{"compound": "C15 YbFe2", "space_group": "Fd-3m", "system": "neutral H interstitial, 24-atom cell, Yb-rich", "method": "HSE", "remark": "doubtful: it includes the strain energy of another functional's geometry", "energy of formation [eV]": -0.28}
{"compound": "W₂InRbO₈", "space_group": "#164", "system": "Ta-for-W substitution, substituted fraction x = 1/6", "method": "BEEF-vdW", "total spin moment per cell [μB]": 1, "highest spin magnetic moment among all atomic sites [μB]": 0.449}
{"compound": "Ga₆Zr₉HfO₂", "space_group": "#38", "system": "near pair", "method": "r²SCAN", "lattice parameter a [Å]": 11.40, "cell parameter along the b axis [Å]": 13.91, "c-axis length [Å]": 8.029, "minimum Hf–Hf separation [Å]": 3.263}
{"compound": "Ga₂Ag₂SSe₃", "space_group": "#5", "method": "HSE", "cell volume per atom [Å³/atom]": 24.2}